Calculated properties

1. TiHfCN [R3m], substitutional Zr on the Hf site (next to 6 N), 12.5% Zr: GGA-PBEsol density of states within about 0.4 eV of the Fermi level 0.279 states/eV per atom